DFT results

According to optPBE-vdW, Zr_{Ca} in CaAgZn4 [F-43m, cubic] (1/4 substitution) (remark: doubtful: it includes the strain energy of another functional's geometry) has a ΔE_sub of 0.61 eV.